{"compound": "reduced-density amorphous InGaZnO4 (ρ = 5.24 g cm⁻³)", "system": "Zn atom (bonded to 3 O; to 4 O without the defect; 2.79 Å from the defect) at an O vacancy holding one H (charge -1; as H on metal; the missing O was bonded to 1 In and 2 Zn; nearest metals Zn at 1.9 Å, In at 2.4 Å, Zn at 2.8 Å, Ga at 3.2 Å and Ga at 3.4 Å)", "method": "HSE06 on r2SCAN geometries", "remark": "such values missed their lab check; a learned potential made the glass; metals trap two of the electrons, and in HSE06 such forms are almost never as stable as charge +1", "quadrupole coupling C_Q of ⁶⁷Zn [MHz]": 52.5}